DFT (r2SCAN) predicts that Ba8NiIn2 [C2/m] has a Ba 5p electron count per atom (filled states) of 6.0, a band center ε_5p − E_F of occupied Ba states of -14.50 eV, a Ni 3d electron count per atom (filled states) of 9.2, a band center ε_3d − E_F of occupied Ni states of -1.48 eV, an In 5s electron count per atom (filled states) of 1.7 and a band center ε_5s − E_F of occupied In states of -4.96 eV.
r²SCAN+rVV10 predicts that CsRb4CuP2 [P63/mmc] has a P 3p electron count per atom (filled states) of 4.7 and a DOS-weighted average of E − E_VBM over occupied P 3p states of -1.11 eV.
DFT (r2SCAN) gives Sr4MgRh3O12 [Im-3m] a Rh 4d electron count per atom (filled states) of 6.7, a band center ε_4d − E_F of occupied Rh states of -4.63 eV, an O 2p electron count per atom (filled states) of 5.1 and a band center ε_2p − E_F of occupied O states of -3.33 eV.
r²SCAN+rVV10 predicts that C15H11CrNO3 [P-1] has a C 2p electron count per atom (filled states) of 2.7, a DOS-weighted average of E − E_VBM over occupied C 2p states of -5.52 eV, an O 2p electron count per atom (filled states) of 4.5 and a DOS-weighted average of E − E_VBM over occupied O 2p states of -5.97 eV.
r²SCAN+rVV10 gives SrAgTe2Se4 [I-42m] a Se 4p electron count per atom (filled states) of 4.7 and a band center ε_4p − E_F of occupied Se states of -2.79 eV.
r²SCAN+rVV10 predicts that Rb3Tl3SrBr8 [R-3m] has a Rb 4p electron count per atom (filled states) of 6.0, a DOS-weighted average of E − E_VBM over occupied Rb 4p states of -9.46 eV, a Tl 6s electron count per atom (filled states) of 2.0, a DOS-weighted average of E − E_VBM over occupied Tl 6s states of -3.21 eV, a Tl 6p electron count per atom (filled states) of 0.8 and a Br 4p electron count per atom (filled states) of 5.6.
DFT (r2SCAN) gives Ba3O2F [Immm] a Ba 5p electron count per atom (filled states) of 5.8, a band center ε_5p − E_F of occupied Ba states of -14.45 eV, an O 2p electron count per atom (filled states) of 5.3, a band center ε_2p − E_F of occupied O states of -4.22 eV, a F 2p electron count per atom (filled states) of 5.7 and a band center ε_2p − E_F of occupied F states of -8.01 eV.
DFT (r2SCAN) gives BaZnAlF7 [P21/c] a Ba 5p electron count per atom (filled states) of 5.9, a DOS-weighted average of E − E_VBM over occupied Ba 5p states of -9.05 eV, a Zn 3d electron count per atom (filled states) of 10, a DOS-weighted average of E − E_VBM over occupied Zn 3d states of -2.56 eV, an Al 3p electron count per atom (filled states) of 0.5 and a DOS-weighted average of E − E_VBM over occupied Al 3p states of -3.80 eV.
r²SCAN+rVV10 predicts that FrAuH2 [R-3m] has an Au 5d electron count per atom (filled states) of 9.7, a DOS-weighted average of E − E_VBM over occupied Au 5d states of -1.74 eV, a H 1s electron count per atom (filled states) of 1.4 and a DOS-weighted average of E − E_VBM over occupied H 1s states of -1.77 eV.
DFT (r2SCAN) gives YScTi2Ge2 [P4mm] an Y 4d electron count per atom (filled states) of 2.1, a band center ε_4d − E_F of occupied Y states of -2.01 eV, a Sc 3d electron count per atom (filled states) of 1.8, a band center ε_3d − E_F of occupied Sc states of -1.46 eV, a Ti 3d electron count per atom (filled states) of 2.9 and a band center ε_3d − E_F of occupied Ti states of -1.42 eV.
r²SCAN+U predicts that TlIn2NpBr6 [R3] has a Tl 6s electron count per atom (filled states) of 2.0, a DOS-weighted average of E − E_VBM over occupied Tl 6s states of -4.29 eV, a Tl 6p electron count per atom (filled states) of 0.7, an In 5s electron count per atom (filled states) of 1.9, a DOS-weighted average of E − E_VBM over occupied In 5s states of -2.52 eV and an In 5p electron count per atom (filled states) of 0.8.
DFT (r2SCAN) predicts that Y6AuP2Se3 [C2/m] has an Y 4d electron count per atom (filled states) of 2.1, an Au 5d electron count per atom (filled states) of 9.5, a band center ε_5d − E_F of occupied Au states of -5.38 eV, a P 3p electron count per atom (filled states) of 4.0, a band center ε_3p − E_F of occupied P states of -3.21 eV and a Se 4p electron count per atom (filled states) of 4.7.
r²SCAN+rVV10 gives C9H12Br2CuN4O3 [P-1] a N 2p electron count per atom (filled states) of 3.5, a DOS-weighted average of E − E_VBM over occupied N 2p states of -6.57 eV, a H 1s electron count per atom (filled states) of 0.6, a DOS-weighted average of E − E_VBM over occupied H 1s states of -6.50 eV, a Br 4p electron count per atom (filled states) of 5.6 and a DOS-weighted average of E − E_VBM over occupied Br 4p states of -1.31 eV.
r²SCAN+rVV10 gives Hg2SiSe4 [I-4] a Hg 5d electron count per atom (filled states) of 10, a DOS-weighted average of E − E_VBM over occupied Hg 5d states of -6.42 eV, a Si 3p electron count per atom (filled states) of 2.3, a Se 4p electron count per atom (filled states) of 4.7 and a DOS-weighted average of E − E_VBM over occupied Se 4p states of -2.44 eV.
DFT (r2SCAN) gives InNbO4 [C2/m] an In 5s electron count per atom (filled states) of 0.5, a DOS-weighted average of E − E_VBM over occupied In 5s states of -4.86 eV, an In 5p electron count per atom (filled states) of 0.7, a DOS-weighted average of E − E_VBM over occupied In 5p states of -3.17 eV, a Nb 4d electron count per atom (filled states) of 2.5 and a DOS-weighted average of E − E_VBM over occupied Nb 4d states of -3.28 eV.
DFT (r2SCAN) predicts that LaTcSiN [P4/nmm] has a Si 3p electron count per atom (filled states) of 2.4, a band center ε_3p − E_F of occupied Si states of -3.75 eV, a N 2p electron count per atom (filled states) of 4.1 and a band center ε_2p − E_F of occupied N states of -3.73 eV.
DFT (r2SCAN) gives TmCo2B2C [I4/mmm] a C 2p electron count per atom (filled states) of 3.4 and a band center ε_2p − E_F of occupied C states of -4.65 eV.
DFT (r2SCAN) predicts that Fe5IrPt2 [I4/mmm] has a Fe 3d electron count per atom (filled states) of 6.6, a band center ε_3d − E_F of occupied Fe states of -3.32 eV, an Ir 5d electron count per atom (filled states) of 8.1, a band center ε_5d − E_F of occupied Ir states of -3.33 eV, a Pt 5d electron count per atom (filled states) of 9.0 and a band center ε_5d − E_F of occupied Pt states of -4.12 eV.
r²SCAN+rVV10 predicts that Sn(SCN)F [Pnma] has a Sn 5s electron count per atom (filled states) of 1.8, a DOS-weighted average of E − E_VBM over occupied Sn 5s states of -4.12 eV, a Sn 5p electron count per atom (filled states) of 1.1, a DOS-weighted average of E − E_VBM over occupied Sn 5p states of -4.10 eV, a C 2p electron count per atom (filled states) of 2.1 and a DOS-weighted average of E − E_VBM over occupied C 2p states of -4.64 eV.
DFT (r2SCAN) gives Fr3Na(O2)4 [I-42m] an O 2p electron count per atom (filled states) of 4.3 and a DOS-weighted average of E − E_VBM over occupied O 2p states of -4.29 eV.
DFT (r2SCAN) gives SrMg2Ag9 [R-3m] an Ag 4d electron count per atom (filled states) of 9.9 and a band center ε_4d − E_F of occupied Ag states of -4.98 eV.
DFT (r2SCAN) gives Am4Zr3O12 [P-1] an Am 6d electron count per atom (filled states) of 1.1, a DOS-weighted average of E − E_VBM over occupied Am 6d states of -4.83 eV, an Am 5f electron count per atom (filled states) of 6.2, a DOS-weighted average of E − E_VBM over occupied Am 5f states of -0.73 eV, a Zr 4d electron count per atom (filled states) of 1.7 and a DOS-weighted average of E − E_VBM over occupied Zr 4d states of -5.14 eV.
r²SCAN+rVV10 gives C3H4F3NO [P21/c] a C 2p electron count per atom (filled states) of 2.1, a DOS-weighted average of E − E_VBM over occupied C 2p states of -5.97 eV, a H 1s electron count per atom (filled states) of 0.6, a DOS-weighted average of E − E_VBM over occupied H 1s states of -5.81 eV, an O 2p electron count per atom (filled states) of 4.7 and a DOS-weighted average of E − E_VBM over occupied O 2p states of -2.50 eV.
r²SCAN+U predicts that Mn3Cr2O8 [C2/m] has a Mn 3d electron count per atom (filled states) of 4.9, a DOS-weighted average of E − E_VBM over occupied Mn 3d states of -4.15 eV, a Cr 3d electron count per atom (filled states) of 4.1, a DOS-weighted average of E − E_VBM over occupied Cr 3d states of -2.48 eV, an O 2p electron count per atom (filled states) of 5.0 and a DOS-weighted average of E − E_VBM over occupied O 2p states of -3.84 eV.